{"compound": "unsupported 6-cation-layer (001) slab cleaved from ferroelectric o-Hf0.5Zr0.5O2 (Pca21)", "system": "polar axis c, Hf and Zr in alternate planes, 1×2 cell, with 2 × (OH⁻ added on the positive face and H⁺ added on the negative face), doped with 2 Lu for Hf and 1 O vacancy per 53 Å² cell, dopants in the outermost cation layer at the polarization's negative face", "method": "r2SCAN+rVV10", "remark": "not checked against measurements; sensitive to the arrangement of H", "change on doping in the vacuum-level step (polarization's positive face minus polarization's negative face) [eV]": 0.05}
{"compound": "HfO2:Ti (Pca2₁, Ti on 12.5% of cation sites)", "system": "(111) film at -2% biaxial strain, one quasi-random Hf28Ti4O64 cell, uniform polarization reversal through the tetragonal structure", "method": "r2SCAN+rVV10", "remark": "the tetragonal structure is distorted", "volume per cation site (at the transition state) [Å³]": 32.69, "calculated band gap (at the transition state) [eV]": 3.6}
{"compound": "c-indium(III) oxide", "system": "iridium incorporated on the indium sublattice (Ir_In), on the In site with 6 O neighbours at a mean 2.18 Å, net spin 2 μB at charge +2 and 1 μB at charge +1", "method": "DD-r2SCAN", "remark": "the host also self-traps holes; such barriers missed their lab check, and real ones can be far lower", "Marcus capture barrier (hole capture at charge +1) [eV]": 0.18}
{"compound": "N2* on Cl-precovered Ir(111), 7.8 Cl nm⁻²", "system": "1.03 nm² cell", "method": "rev-vdW-DF2", "remark": "the layer rearranges into a higher form than its reference, and a lower one may exist; the search may have missed a lower arrangement of the layer", "shortest bond from adsorbate N to surface Ir [Å]": 1.94, "N-N bond length within the adsorbate [Å]": 1.11}
{"compound": "non-crystalline In–Ga–Zn oxide with [In]:[Ga]:[Zn] = 1:1:2", "system": "Zn atom (bonded to 4 O at 1.90 to 2.10 Å), defect-free, quenched sample 7", "method": "r2SCAN with semicore states", "remark": "such values missed their lab check; a learned potential made the glass", "quadrupole coupling C_Q of ⁶⁷Zn [MHz]": -20.5}
{"compound": "HfSiO4 (hafnium orthosilicate)", "space_group": "I4_1/amd, no. 141", "system": "defect pair of aluminum incorporated on the silicon sublattice and boron incorporated on the silicon sublattice (Al_Si–B_Si), in its lowest form at each charge", "method": "HSEsol", "remark": "the pair may not be bound; not checked against measurements", "transition level above valence band (-1/-2) [eV]": 1.40, "pressure coefficient of the transition level's height above the valence band (-1/-2) [meV/GPa]": 0, "pressure coefficient of the transition level's depth below the conduction band (-1/-2) [meV/GPa]": 22}
{"compound": "Ga2O3 in the amorphous phase", "system": "Ga atom (bonded to 4 O; 2.39 Å from the defect) at interstitial H (charge -1; as a hydroxyl; nearest metals Ga at 2.4 Å, Ga at 2.4 Å, Ga at 2.6 Å, Ga at 2.6 Å and Ga at 2.6 Å)", "method": "r2SCAN", "remark": "such values missed their lab check; a learned potential made the glass; metals trap two of the electrons; includes a lasting rearrangement of the glass", "quadrupole coupling C_Q of ⁷¹Ga [MHz]": -23.5, "field-gradient asymmetry η": 0.48}
{"compound": "IrSi (iridium monosilicide)", "space_group": "Pnma, no. 62", "system": "MnP-type structure, axes b < a < c, in shear on (101) along [010], other stresses relaxed", "method": "r2SCAN", "remark": "not checked against measurements; approximate; only a few wavevectors were tested", "true stress at the first instability (an elastic one) [GPa]": 11.2, "engineering shear strain at the first instability [%]": 16.8}